When B substituting for Si at the (113) twin boundary in C54 TiSi2 (1.4 solute atoms per nm², with a the shortest axis and c the longest) is calculated with DFT-PBEsol (remark: not checked against measurements), the E$_{seg}$ (best site, relative to the matching site in bulk TiSi$_2$, negative if bound) is -1.66 eV.